DFT results

At the r²SCAN+U level, BaFe3O6 (space group C2/m) shows a density of 4.58 g/cm³ and an energy above competing phases of 94 meV/atom.